Simulation summary

compound	symmetry	method	result
Mn2CuAu9	P4/mmm	r2SCAN	Mn quadrupolar asymmetry parameter ηQ 0.18
Ba8RhAu2Zn	P2/m	r2SCAN	Zn quadrupolar asymmetry parameter ηQ 0.65
BaSrAuGeSi2	Fmmm	r2SCAN	Ge quadrupolar asymmetry parameter ηQ 0.24
La2Pt2In	P4/mbm	r2SCAN	La quadrupolar asymmetry parameter ηQ 0.59; Vzz at the Pt nucleus 28.7 ×10²¹ V/m²; Pt quadrupolar asymmetry parameter ηQ 0.51
CoPt3	Pmmm	r2SCAN	Co quadrupolar asymmetry parameter ηQ 0.06
FeIr	I41/amd	r2SCAN	Fe quadrupolar asymmetry parameter ηQ 0.46; Vzz at the Ir nucleus -6.57 ×10²¹ V/m²; Ir quadrupolar asymmetry parameter ηQ 0.55; absolute value of the nuclear quadrupole coupling constant of iridium 130 MHz; highest zero-field quadrupole resonance frequency of the Ir nuclei 68.1 MHz
CoRh2Pt5	Fmmm	r2SCAN	Rh quadrupolar asymmetry parameter ηQ 0.98
MoPdPt	Pnma	r2SCAN	Mo quadrupolar asymmetry parameter ηQ 0.02
Ni2PtCu	Cmmm	r2SCAN	Ni quadrupolar asymmetry parameter ηQ 0.38; Vzz at the Pt nucleus -4.19 ×10²¹ V/m²; Pt quadrupolar asymmetry parameter ηQ 0.49
LaNiAuSi2	I-4m2	r2SCAN	Si quadrupolar asymmetry parameter ηQ 0.95
Li6IrO6	R-3	r2SCAN	Li quadrupolar asymmetry parameter ηQ 0.50; Vzz at the Ir nucleus 0.59 ×10²¹ V/m²; Ir quadrupolar asymmetry parameter ηQ 0.00
AgTa2Se2S4	C2/m	r2SCAN+rVV10	Se quadrupolar asymmetry parameter ηQ 0.85